{"compound": "Ca₂SnGeF₈", "space_group": "P4mm", "method": "HSE06@PBE", "calculated direct band gap [eV]": 4.690}
{"compound": "Hg₃S₂Se", "space_group": "Cm", "method": "DFT-PBEsol", "density [g/cm³]": 7.787, "avg. NN distance r_NN [Å]": 2.559, "lattice parameter a [Å]": 7.296, "b-axis lattice constant [Å]": 12.64, "c-axis lattice parameter [Å]": 7.307, "conventional unit cell angle β [degrees]": 109.5}
{"compound": "Al₃PAs₂", "space_group": "Imm2", "method": "revPBE", "calculated direct band gap [eV]": 1.700}
{"compound": "WVO₄", "space_group": "Cmmm", "system": "-2% (001) biaxial strain", "method": "DFT-PBE", "volume [Å^3/atom]": 10}
{"compound": "AgZn3SbO6", "space_group": "R-3c", "method": "MACE-MPA-0 (machine-learned potential)", "ΔE_f [eV per atom]": -1.2}
{"compound": "bismuth antimonide (BiSb)", "space_group": "P2/m", "system": "[001]–[010] shear strain: +4.5%", "method": "DFT (LDA)", "strain-induced change in total energy [meV/atom]": 3.363, "σ_shear [GPa]": 0.693}
{"compound": "aluminum tantalate (AlTaO₄)", "space_group": "C2/m", "method": "DFT-PBEsol", "calculated direct band gap [eV]": 4.280}
{"compound": "PbZnTe2", "space_group": "P-4m2", "method": "DFT (LDA)", "remark": "doubtful: the gap is so narrow that the bands may be inverted", "hole eff. mass (directional harmonic avg.) [m₀]": 0.394}
{"compound": "AlLuO3", "space_group": "P21/m", "experimental value": "AlLuO3 (perovskite, Pnma): density 8.34 g/cm³ (single crystal)", "method": "DFT-PBEsol", "density [g/cm³]": 7.533, "avg. NN distance r_NN [Å]": 1.970, "lattice parameter a [Å]": 5.781, "b-axis lattice constant [Å]": 3.090, "c-axis lattice parameter [Å]": 6.172, "conventional unit cell angle β [degrees]": 91.95}
{"compound": "CoFe", "space_group": "Pm-3m", "system": "uniaxial [111] strain of -1%", "experimental value": "unstrained CoFe (ordered CsCl type, Pm-3m): ordered moment 3.05 μB (for Fe, approximate)", "method": "DFT (LDA)", "density of electronic states g(E) within roughly 0.2 eV on either side of the Fermi level [states/eV per atom]": 0.837, "electron spin polarization in an energy window around E_F [%]": -68.48, "largest single-site spin moment (m_max) [Bohr magnetons]": 2.558, "strain-induced change in total energy [meV/atom]": 1.504, "uniaxial stress (+ tensile, − compressive) [GPa]": -4.088}
{"compound": "NaSr₂SiI", "space_group": "P4mm", "system": "uniaxial [001] strain of -1%", "method": "DFT-r2SCAN", "min. optical phonon freq. at Γ (imag. as negative) [cm-1]": 44.17}
{"compound": "Ge4TeSe3", "space_group": "R3m", "method": "MS2", "ΔE_f [eV per atom]": -0.1}
{"compound": "SiGe", "space_group": "P3m1", "system": "uniaxial [0001] strain of +0.75%", "method": "GFN1-xTB (tight binding)", "strain-induced change in total energy [meV/atom]": 0.553, "uniaxial stress (+ tensile, − compressive) [GPa]": 1.001}
{"compound": "VSeTe", "space_group": "P-6m2", "system": "ordered, space group P-6m2, 30% unlike pairs", "method": "DFT-r2SCAN", "magnetic moment [μB per atom]": 0.3}
{"compound": "tin(II) telluride (SnTe)", "space_group": "Cmcm", "system": "uniaxial [100] strain of -0.5%", "experimental value": "unstrained SnTe (rock salt, Fm-3m): density 6410 kg/m³ (300 K)", "method": "rev-vdW-DF2", "lattice parameter a [Å]": 4.487, "b-axis lattice constant [Å]": 12.38, "c-axis lattice parameter [Å]": 4.580, "density [g/cm³]": 6.431, "avg. NN distance r_NN [Å]": 2.946, "smallest first-neighbour distance of tellurium [Å]": 2.946}
{"compound": "InB₄AlN₆", "space_group": "P3m1", "method": "DFT-r2SCAN", "density of electronic states g(E) within roughly 0.4 eV on either side of the Fermi level [states/eV per atom]": 0.067}